First-principles data

| Compound | Symmetry | Case | Functional | Result |
|---|---|---|---|---|
| tetragonal GaIr2Ti | I4/mmm | neutral interstitial boron (B_i), 32-atom cell | hybrid DFT (HSE06) | density of states within about 0.4 eV of the Fermi energy 0.195 states/eV per atom |
| orthorhombic Sn2NiCu3Ag2 | Pmm2 | neutral copper on the tin site (Cu_Sn) (site 1 of 2), 32-atom cell | DFT (PBEsol) | density of states within about 0.4 eV of the Fermi energy 0.389 states/eV per atom |
| cubic RhIr3 | Pm-3m | (111)-oriented surface, 13.2 Å film | DFT (PBEsol) | specific surface energy 2.64 J/m² |
| Lu3InO6 | R-3 | - | DFT (PBEsol) | effective mass of electrons 0.38 m_e |
| tetragonal Cu2VNbGe4 | P4mm | neutral copper-site vacancy (v_Cu), 32-atom cell | DFT (PBEsol) | density of states within about 0.4 eV of the Fermi energy 0.326 states/eV per atom |
| Li4Sr4Bi3Sb | I4mm | - | HSE12 | orientationally averaged effective hole mass (harmonic average) 0.218 m_e; G_VRH 24.03 GPa; E_Hill 58.02 GPa; maximum phonon frequency at Γ (simulation cell) 349.1 cm⁻¹; enthalpy of mixing ΔH_mix from the P4/nmm end members LiSrBi and LiSrSb 1.280 meV atom⁻¹; VRH Poisson's ratio 0.207 |
| monoclinic Ga2Au2CaLa | C2/m | - | BLYP | density of states within about 0.4 eV of the Fermi energy 0.644 states/eV per atom |
| orthorhombic scandium tantalate (ScTaO4) | Pmn21 | - | DFT (PBEsol) | bulk modulus B_0 112 GPa |
| Rh2CoCu2Al5 | Amm2 | (010) surface, 4.2 Å film | DFT (r2SCAN) | net magnetization 0.11 μB/atom |
| cubic WCr4V3 | Im-3m | - | DFT (r2SCAN) | calculated density 8.997 g/cc; mean distance to the closest neighbouring atom 2.537 angstrom; length of lattice vector a 5.858 angstrom; average nearest-neighbor distance around W (CN = 8) 2.537 angstrom; average nearest-neighbor distance around Cr (CN = 8) 2.537 angstrom |
| monoclinic Sc3As2Te | C2/m | - | PET-MAD-S 1.6 (machine-learned potential) | bulk modulus B_0 76 GPa |
| TlHF2 | I4/mcm | (100) surface, 11.7 Å film | DFT (PBEsol) | specific surface energy 0.15 J/m² |